Simulation summary

At the r2SCAN on HSE06 geometries level, C on Si's site next to Zn on Si's site in diamond cubic Si (Fd-3m) (charge -1, spin 1/2, about Cs symmetry, nucleus: Zn with 1 C at 2.12 Å and 3 Si at 2.42 to 2.53 Å, part of the defect, 2.51 Å from the atom with the most spin) (remark: the isotropic part lacks core polarization) shows an a_iso(⁶⁷Zn) of -12.7 MHz and an axial component (A∥ − A_iso)/2 of the ⁶⁷Zn hyperfine tensor of 8.25 MHz. According to HSE06, F in an interstitial position (F_i) in monoclinic IGZO (InGaZnO4) (P2/m, no. 10) (Ga and Zn ordered in rows, charge 0, spin 1/2, about Cs symmetry, nucleus: Zn with 4 O at 1.96 to 1.99 Å, 3.53 Å from the atom with the most spin, mean of 2 alike) (remark: the isotropic part lacks core polarization) has an a_iso(⁶⁷Zn) of -8.34 MHz and an axial component (A∥ − A_iso)/2 of the ⁶⁷Zn hyperfine tensor of 0.83 MHz. At the DD-PBE0 on HSE06 geometries level, the vacancy–Mg complex (V_Zn–Mg_Zn) in zinc(II) oxide (ZnO) (charge -1, spin 1/2, about Cs symmetry, nucleus: Zn with 4 O at 1.96 to 1.99 Å, 4.81 Å from the atom with the most spin, mean of 2 alike) (remark: the isotropic part lacks core polarization) shows an a_iso(⁶⁷Zn) of -1.55 MHz and an axial component (A∥ − A_iso)/2 of the ⁶⁷Zn hyperfine tensor of 0.32 MHz.